We ran PBEsol on HSE06 geometries on the Ta(Hf)–Y(Hf) pair in hafnium dioxide (space group Pca21, No. 29) (charge +1, spin 1/2, about C1 symmetry, nucleus: O with 3 Hf at 2.05 to 2.28 Å, 2.38 Å from the atom with the most spin) (remark: the electron may be partly the host's own) and found that its isotropic part of the ¹⁷O hyperfine tensor is -20.6 MHz, its anisotropic ¹⁷O hyperfine coupling constant b (A∥ = a + 2b) is -40.8 MHz, its quadrupolar coupling constant χ of oxygen-17 is -3.84 MHz and its site spin magnetisation (Voronoi-cell integration) is 0.263 electrons.